First-principles data

We ran DFT-r2SCAN on tetragonal diplatinum silicide and found that its D(E) averaged from about 0.2 eV below to about 0.2 eV above EF is 0.234 states/eV per atom and its mean Fermi speed is 11.31 10⁵ m/s. We ran PW91 on Co1 Fe1 Mn1 in Fmm2, #42 and found that its D(E) averaged from about 0.2 eV below to about 0.2 eV above EF is 1.539 states/eV per atom, its mean Fermi speed is 2.431 10⁵ m/s, its degree of spin polarisation around EF is 8.29 % and its largest local spin magnetic moment μ_spin is 2.200 μB. We ran rev-vdW-DF2 on tetragonal WSi2 in I4/mmm and found that its D(E) averaged from about 0.2 eV below to about 0.2 eV above EF is 0.089 states/eV per atom. When the (100) Ga1 Sb1 Ti1 surface in Fdd2, #43 (thickness t = 5.3 Å) is calculated with DFT-PBEsol, the D(E) averaged from about 0.2 eV below to about 0.2 eV above EF is 0.785 states/eV per atom. When a (111) surface slab of Ce1 Sn3 (around 8 Å in thickness) is calculated with DFT-PBE, the D(E) averaged from about 0.2 eV below to about 0.2 eV above EF is 1.964 states/eV per atom. When the (010) Mo2 Si10 W3 surface in Fmmm, #69 (thickness t = 7.8 Å) is calculated with r2SCAN+rVV10 (remark: doubtful), the D(E) averaged from about 0.2 eV below to about 0.2 eV above EF is 0.461 states/eV per atom. When the (001) surface of CoFe in Cmme (7.9 Å film) is calculated with DFT-r2SCAN, the D(E) averaged from about 0.2 eV below to about 0.2 eV above EF is 0.780 states/eV per atom, the degree of spin polarisation around EF is -67.10 % and the largest local spin magnetic moment μ_spin is 2.873 μB. We ran DFT-PBEsol on the (100) surface of YVAl6 in I4mm (6.0 Å film) and found that its D(E) averaged from about 0.2 eV below to about 0.2 eV above EF is 0.715 states/eV per atom. When the (100) surface of Li2Sn5 in P4/mbm (10.2 Å film) is calculated with RPBE, the D(E) averaged from about 0.2 eV below to about 0.2 eV above EF is 0.501 states/eV per atom. When the (110) B2 AuZn surface (thickness t = 13.5 Å) is calculated with DFT-PBEsol, the D(E) averaged from about 0.2 eV below to about 0.2 eV above EF is 0.313 states/eV per atom. When a nanosheet of Pt1 S2 Te2 Zr1 in Pm, #6 (2-layer) is calculated with DFT-r2SCAN, the D(E) averaged from about 0.2 eV below to about 0.2 eV above EF is 0.227 states/eV per atom. We ran DFT-PBEsol on the (111) bcc iron surface (thickness t = 7.2 Å) and found that its D(E) averaged from about 0.2 eV below to about 0.2 eV above EF is 1.276 states/eV per atom, its degree of spin polarisation around EF is 8.47 % and its largest local spin magnetic moment μ_spin is 2.742 μB. When the (110) surface of ZrTiN2 in P4/mmm (8.9 Å film) is calculated with DFT-PBE, the D(E) averaged from about 0.2 eV below to about 0.2 eV above EF is 0.450 states/eV per atom. We ran DFT-r2SCAN on Si2 Ta1 Ti1 in P-6m2, #187 and found that its D(E) averaged from about 0.2 eV below to about 0.2 eV above EF is 0.378 states/eV per atom and its mean Fermi speed is 7.292 10⁵ m/s. We ran DFT-PBEsol on the (11-20) Hf1 Mo1 N2 surface in P-6m2, #187 (thickness t = 7.3 Å) and found that its D(E) averaged from about 0.2 eV below to about 0.2 eV above EF is 0.336 states/eV per atom. When the (10-10) surface of TaW2N3 in P-62m (8.6 Å film) is calculated with DFT-PBE (remark: doubtful), the D(E) averaged from about 0.2 eV below to about 0.2 eV above EF is 0.402 states/eV per atom. When the (010) surface of GaAlSb2 in Cm (8.4 Å film) is calculated with DFT-PBE (remark: doubtful), the D(E) averaged from about 0.2 eV below to about 0.2 eV above EF is 0.406 states/eV per atom. We ran vdW-DF-cx on a sheet of NbSe2 in P63/mmc (3 layers) and found that its D(E) averaged from about 0.2 eV below to about 0.2 eV above EF is 0.898 states/eV per atom. When a (100) surface slab of TiSi (titanium monosilicide) (thickness ≈ 10 Å, V substituted for the outermost Si) is calculated with DFT-PBE, the D(E) averaged from about 0.2 eV below to about 0.2 eV above EF is 0.960 states/eV per atom. We ran DFT-r2SCAN on the (100) As1 Cu2 surface in P4/nmm, #129 (thickness t = 9.4 Å) and found that its D(E) averaged from about 0.2 eV below to about 0.2 eV above EF is 0.300 states/eV per atom. We ran DFT (LDA) on a nanosheet of Mo1 Se1 Te1 in Pmn2_1, #31 (2-layer) and found that its D(E) averaged from about 0.2 eV below to about 0.2 eV above EF is 0.313 states/eV per atom. We ran r2SCAN+rVV10 on a nanosheet of CuSe (copper monoselenide) in Pmmn, #59 (1-layer slab) and found that its D(E) averaged from about 0.2 eV below to about 0.2 eV above EF is 0.370 states/eV per atom. We ran DFT-PBE on the (10-10) surface of V2WC3 in P-62c (4.3 Å film) and found that its D(E) averaged from about 0.2 eV below to about 0.2 eV above EF is 0.996 states/eV per atom. When a (110) surface slab of Ra (radium) (thickness ≈ 11 Å, Ba substituted for the outermost Ra) is calculated with DFT (LDA), the D(E) averaged from about 0.2 eV below to about 0.2 eV above EF is 1.119 states/eV per atom.